First-principles data

formula & symmetry & case & functional & remark & result \\
\hline
tetragonal Ta4Ru3Al & No. 123 & (110)-oriented surface, 6.3 Å thick film & HSE06 hybrid DFT & - & DOS within ~0.2 eV of EF 0.491 states/eV per atom \\
tetragonal In2AsSb & No. 129 & (101)-oriented surface, 8.5 Å thick film & HSE06 hybrid DFT & - & DOS within ~0.2 eV of EF 0.313 states/eV per atom \\
monoclinic Pd2NiF8 & No. 12 & (100)-oriented surface, 8.9 Å thick film & WC & not the ground state & DOS within ~0.2 eV of EF 0.555 states/eV per atom; maximum site-projected spin moment 0.986 Bohr magnetons \\
NiSe & - & (0001) film, about 8 Å thick & DFT (PBEsol) & - & DOS within ~0.2 eV of EF 0.805 states/eV per atom \\
tetragonal MgNb2Ir2 & No. 127 & - & OFR2 & - & DOS within ~0.2 eV of EF 0.667 states/eV per atom \\
tetragonal Zr2O & No. 136 & (001)-oriented surface, 6.5 Å thick film & DFT-LDA & - & DOS within ~0.2 eV of EF 0.956 states/eV per atom \\
monoclinic AuSn4Sb & No. 15 & (010)-oriented surface, 8.7 Å thick film & r2SCAN meta-GGA & doubtful & DOS within ~0.2 eV of EF 0.512 states/eV per atom \\
tetragonal ScPt5Zn4 & No. 123 & (110)-oriented surface, 4.1 Å thick film & DFT (PBEsol) & - & DOS within ~0.2 eV of EF 0.439 states/eV per atom \\
orthorhombic Pd8AuIn2 & No. 71 & (001)-oriented surface, 12.0 Å thick film & HISS & - & DOS within ~0.2 eV of EF 0.295 states/eV per atom \\
tetragonal CaPd2In7 & No. 139 & - & r2SCAN meta-GGA & - & DOS within ~0.2 eV of EF 0.337 states/eV per atom \\
monoclinic BaIn4Sb2 & No. 12 & (010)-oriented surface, 5.1 Å thick film & r2SCAN meta-GGA & - & DOS within ~0.2 eV of EF 0.441 states/eV per atom \\
monoclinic Y2Mo2Ge2C & No. 12 & (100)-oriented surface, 13.7 Å thick film & r2SCAN meta-GGA & - & DOS within ~0.2 eV of EF 0.427 states/eV per atom \\